{"formula": "NaTl3Cu4Te2O12", "sg": "C2/m", "case": "at 300 K", "xc": "DFT-r2SCAN", "phonon frequency at 50% of cumulative κ_lat (grain size 100 nm) [1/cm]": 144, "phonon frequency at 90% of cumulative κ_lat (grain size 100 nm) [1/cm]": 391}
{"formula": "rhombohedral ordered Cd0.8Zn0.2O", "sg": "R3m, no. 160", "xc": "DFT-r2SCAN", "V/N [Å³ per atom]": 15.3}